{"formula": "La4Se3SCl4", "sg": "Pm", "case": "+1.2% biaxial strain in the (001) plane", "xc": "DFT-HSE06", "calculated band gap E_g [eV]": 2.21}
{"formula": "ordered CdS₀.₄Se₀.₆", "sg": "R3m", "case": "-1% biaxial strain in the (0001) plane", "xc": "r²SCANh", "calculated band gap E_g [eV]": 1.58}
{"formula": "Ta₂Ge", "sg": "I4/mmm", "case": "on the lattice of Ta2Sn", "experimental value": "unstrained Ta2Ge (phase not stated): band gap 0 eV (a metal, no gap)", "xc": "DFT-r2SCAN", "calculated band gap E_g [eV]": 0.00}
{"formula": "CaBa₂Te₃", "sg": "P3̄m1", "xc": "DFT-HSE06", "calculated band gap E_g [eV]": 2.24}
{"formula": "ZnCu₂SiS₃Te", "sg": "Cm", "xc": "DFT-PBEsol", "calculated band gap E_g [eV]": 0.78}
{"formula": "GeVTe₃", "sg": "R3̄", "case": "on the lattice of GeCrTe3", "xc": "DFT-r2SCAN", "remark": "doubtful: so small a gap may close between the k-points", "calculated band gap E_g [eV]": 0.02}
{"formula": "ordered Mg₀.₅Hg₀.₅S", "sg": "R3m", "case": "at 1 GPa", "xc": "LMBJ", "calculated band gap E_g [eV]": 1.84}
{"formula": "Si2S3O", "sg": "C2", "xc": "DFT-HSE06", "calculated band gap E_g [eV]": 4.49}
{"formula": "GaZn₂NO₂", "sg": "Cmc2₁", "xc": "PBE0", "calculated band gap E_g [eV]": 3.30}
{"formula": "Zn₃S₂Se", "sg": "P3m1", "case": "+3% biaxial strain in the (0001) plane", "xc": "DFT-r2SCAN", "calculated band gap E_g [eV]": 2.10}
{"formula": "Al₂Ni₃Co", "sg": "P2/m", "xc": "MS-B86bl", "calculated band gap E_g [eV]": 0.00}
{"formula": "B₃NP₂", "sg": "Imm2", "case": "+1.2% uniaxial strain along [001]", "xc": "GFN1-xTB (tight binding)", "calculated band gap E_g [eV]": 2.03}
{"formula": "Sr2PI", "sg": "P-3m1", "case": "on the lattice of Ba2PI", "xc": "DFT-r2SCAN", "calculated band gap E_g [eV]": 1.89}
{"formula": "Hf2WN3", "sg": "I4/mmm", "xc": "HISS", "calculated band gap E_g [eV]": 0.00}
{"formula": "WBi₂O₆", "sg": "Aea2", "xc": "CAM-B3LYP", "calculated band gap E_g [eV]": 6.24}
{"formula": "BaAl2Te2Se2", "sg": "Pnc2", "xc": "r²SCAN+D4", "calculated band gap E_g [eV]": 2.73}